First-principles data

InGaZnO$_4$ (amorphous, quench rate = 3 K/ps), Ga atom (with a share of the trapped electrons; neighbours O at 1.88, 1.89 and 1.92 Å; nearest metal Ga at 2.60 Å; 1.68 Å from the defect) at an O vacancy holding one H (charge -1; as H on metal; the missing O was bonded to 1 In, 1 Ga and 2 Zn; nearest metals Ga at 1.2 Å, Ga at 1.7 Å, Ga at 2.8 Å, Zn at 3.0 Å and In at 3.3 Å) by r2SCAN (remark: such values missed their lab check; a learned potential made the glass; it may ionize in a larger cell; metals trap two of the electrons, and in HSE06 such forms are almost never as stable as charge +1) → quadrupole coupling C_Q of ⁷¹Ga -19.5 MHz, field-gradient asymmetry η 0.53